Simulation summary

According to r2SCAN, Cu2LaY (Amm2, orthorhombic) has a heat of formation of -0.2 eV/atom.
At the r2SCAN level, CaO6Ru2 (P-31m, trigonal) shows a net magnetization of 0.0 μ_B/atom.
At the r2SCAN level, Ba2IrO6Th (Fm-3m, cubic) shows a principal EFG component Vzz at the Ba site of 0.00 ×10²¹ V/m², a principal EFG component Vzz at the Th site of 0.00 ×10²¹ V/m², a principal EFG component Vzz at the Ir site of 0.00 ×10²¹ V/m², a principal EFG component Vzz at the O site of 5.53 ×10²¹ V/m², an EFG asymmetry parameter η at the O site of 0.00 and an O quadrupolar coupling constant CQ (absolute value) of 3.43 MHz.
At the r2SCAN level, LaO2PaPb (I4mm, tetragonal) shows a mean Pb Bader volume of 39.9 Å3, a mean La Bader volume of 21.1 Å3, a mean Pa Bader volume of 20.6 Å3 and a mean O Bader volume of 12.4 Å3.
According to r2SCAN, NbZr (Pmmn, orthorhombic) has an imaginary dielectric function ε2 (interband only) at 3 eV of 18 and an imaginary dielectric function ε2 (interband only) at 5 eV of 12.
According to r2SCAN+rVV10, Si2As2O7 (P-1) has a bulk modulus B0 of 19 GPa.
According to r2SCAN+rVV10, Ga4Bi3As (R3m) has a Ga 4s partial density of states at the Fermi level per eV per Ga atom of 0.012, a Ga 4p partial density of states at the Fermi level per eV per Ga atom of 0.033, a Bi 6s partial density of states at the Fermi level per eV per Bi atom of 0.002, a Bi 6p partial density of states at the Fermi level per eV per Bi atom of 0.10, an As 4s partial density of states at the Fermi level per eV per As atom of 0.014 and an As 4p partial density of states at the Fermi level per eV per As atom of 0.037.
According to r2SCAN, Au2LaPd (Cmcm, orthorhombic) has an unscreened free-electron (Drude) plasma energy of 3.83 eV, a lowest principal unscreened plasma frequency of 2.93 eV, a lowest bulk plasmon energy of 9.97 eV, a solar absorptance at zero transmittance of 45 %, a T_vis of a 10 nm film of 30 % and a width of the photon-energy range with hyperbolic dispersion of 0.00 eV.
According to r2SCAN, V3CAs (Cmcm) (remark: metallic, and in good metals electrons carry most of the heat) has a Pugh's ratio B/G of 2.35, a longitudinal speed of sound of 6.89 km s⁻¹, a S-wave velocity VS of 3.59 km s⁻¹, a mean sound velocity vm of 4.02 km s⁻¹, a characteristic Debye temperature Θ of 523 K and a theoretical minimum κL of 1.5 W/mK.
At the r2SCAN+rVV10 level, Ba6Br2I3P (C2/m, monoclinic) shows a principal EFG component Vzz at the P site of 0.26 ×10²¹ V/m², an EFG asymmetry parameter η at the P site of 0.83, a principal EFG component Vzz at the Br site of 0.16 ×10²¹ V/m², an EFG asymmetry parameter η at the Br site of 0.98, a Br quadrupolar coupling constant CQ (absolute value) of 1.21 MHz and a max. NQR freq. (Br) of 0.695 MHz.
According to r2SCAN, Ti5TaC5 (C2/m) has an imaginary dielectric function ε2 (interband only) at 0.5 eV of 41, an imaginary dielectric function ε2 (interband only) at 0.75 eV of 29, an imaginary dielectric function ε2 (interband only) at 1 eV of 24, an imaginary dielectric function ε2 (interband only) at 1.25 eV of 23, an imaginary dielectric function ε2 (interband only) at 1.5 eV of 25 and an imaginary dielectric function ε2 (interband only) at 2 eV of 16.
At the r2SCAN level, Pd12CuIn3 (P4/mmm) shows a real permittivity ε′ at 633 nm of -8.4 and an imaginary part of the dielectric constant at a wavelength of 633 nm of 20.